* rhombohedral Ta2Ti2C3 in R3m: PBE (remark: doubtful: the average over energy may be far from the value at the Fermi level itself, and can even change the other way) density of states N(E) averaged over approximately E_F ± 0.4 eV 0.593 states/eV per atom
* rhombohedral CuCo6 in R-3m: PBEsol density of states N(E) averaged over approximately E_F ± 0.2 eV 0.966 states/eV per atom, DOS spin polarization near E_F -67.34 %, largest atomic spin magnetic moment 1.655 Bohr magnetons